PtNiSi2 (space group Pm) (+1.6% biaxial (001) strain at constant perpendicular cell length) was studied in PBEsol, where its density of states within about 0.4 eV of the Fermi energy equals 0.286 states/eV per atom, its E(ε) − E(0) equals 8.761 meV per atom and its mean biaxial stress (tension positive) equals 6.391 GPa.
As3Se3O2 (space group I4/mmm) was studied in rev-vdW-DF2, where its density of states within about 0.4 eV of the Fermi energy equals 0.109 states/eV per atom.
Within OFR2, Li3MgIr4Zn4 (space group Cm) is found to have a density of states within about 0.4 eV of the Fermi energy of 0.601 states/eV per atom.
Measurements on FeTe (P4/nmm) find an ordered moment of 2 μB (for Fe, approximate value, slight excess Fe, neutron diffraction). Within PBEsol, FeTe (space group Cmcm) is found to have a density of states within about 0.4 eV of the Fermi energy of 1.249 states/eV per atom and a largest atomic spin magnetic moment of 0.674 μB.
LiNbIrAl (space group P-43m) was studied in PBEsol, where its density of states within about 0.4 eV of the Fermi energy equals 0.379 states/eV per atom and its ΔE relative to the F-43m configuration equals 311.4 meV per atom.
Nb4O5 (space group P42/nmc) (-2.4% biaxial (110) strain at constant perpendicular cell length) was studied in r2SCAN, where its density of states within about 0.4 eV of the Fermi energy equals 0.260 states/eV per atom, its E(ε) − E(0) equals 26.99 meV per atom and its mean biaxial stress (tension positive) equals -15.54 GPa.
RuSe4 (space group C2/m) was studied in r2SCAN+rVV10, where its density of states within about 0.4 eV of the Fermi energy equals 0.312 states/eV per atom.
Within r2SCAN, Ni9Al2Si (space group P4/mmm) (under 3 GPa pressure) is found to have a density of states within about 0.4 eV of the Fermi energy of 0.879 states/eV per atom.
Ga5AlN2Sb4 (space group P3m1) was studied in PBEsol, where its density of states within about 0.4 eV of the Fermi energy equals 0.164 states/eV per atom.
GaBi5 (space group C2/c) (under 6 GPa pressure) was studied in SOGGA, where its density of states within about 0.4 eV of the Fermi energy equals 0.517 states/eV per atom.
Within HSE12s, Sr3Ca3Pb10 (space group C2) is found to have a density of states within about 0.4 eV of the Fermi energy of 0.410 states/eV per atom.
Ta3MnO8 (space group Cm) was studied in PBEsol (remark: not the ground state), where its density of states within about 0.4 eV of the Fermi energy equals 0.173 states/eV per atom, its spin polarisation in the vicinity of the Fermi level equals -10.76 % and its largest atomic spin magnetic moment equals 3.977 μB.
CoPd2Ni9 (space group P4/mmm) was studied in PBEsol, where its density of states within about 0.4 eV of the Fermi energy equals 1.417 states/eV per atom, its spin polarisation in the vicinity of the Fermi level equals -65.61 % and its largest atomic spin magnetic moment equals 1.782 μB.
Within PBEsol, Sn4PbHgSe6 (space group C2/m) is found to have a density of states within about 0.4 eV of the Fermi energy of 0.274 states/eV per atom.
Within r2SCAN, Cu5Co7 (space group P3m1) is found to have a density of states within about 0.4 eV of the Fermi energy of 0.648 states/eV per atom, a spin polarisation in the vicinity of the Fermi level of -56.72 % and a largest atomic spin magnetic moment of 1.925 μB.
NbPt3S8 (space group P-3m1) (under biaxial strain of +1.2% in the (0001) plane) was studied in r2SCAN+D3(BJ), where its density of states within about 0.4 eV of the Fermi energy equals 0.195 states/eV per atom, its E(ε) − E(0) equals 3.530 meV per atom and its mean biaxial stress (tension positive) equals 2.490 GPa.
Within MS1, NbSn2PtSe8 (space group P2/m) is found to have a density of states within about 0.4 eV of the Fermi energy of 0.293 states/eV per atom.
Hf2Ta3Al6 (space group Cmmm) was studied in optB88-vdW, where its density of states within about 0.4 eV of the Fermi energy equals 0.528 states/eV per atom.
Within GFN1-xTB (tight binding), Ge5Si7C4 (space group Pm) (at 10 GPa) is found to have a density of states within about 0.4 eV of the Fermi energy of 0.103 states/eV per atom.
Within HSE06, Hf4CO (space group Cmmm) is found to have a density of states within about 0.4 eV of the Fermi energy of 0.331 states/eV per atom.
SbGaN2 (space group P-3m1) was studied in r2SCAN, where its density of states within about 0.4 eV of the Fermi energy equals 0.170 states/eV per atom, its c11 equals 292.1 GPa, its c12 equals 135.8 GPa, its c13 equals 6.56 GPa, its c33 equals 31.90 GPa and its c44 equals -2.17 GPa.
CoPtNi6Si8 (space group Pm) (-1% biaxial strain in the (001) plane) was studied in r2SCAN, where its density of states within about 0.4 eV of the Fermi energy equals 0.262 states/eV per atom, its E(ε) − E(0) equals 2.395 meV per atom and its mean biaxial stress (tension positive) equals -2.664 GPa.
Within r2SCAN, V11Co (space group Immm) (+2.4% uniaxial strain along [001], other dimensions held) is found to have a density of states within about 0.4 eV of the Fermi energy of 1.280 states/eV per atom, an E(ε) − E(0) of 5.933 meV per atom and a uniaxial normal stress (compression negative) of 5.682 GPa.
Ta2Co3NiSi6 (space group R3m) was studied in PBEsol, where its density of states within about 0.4 eV of the Fermi energy equals 0.363 states/eV per atom.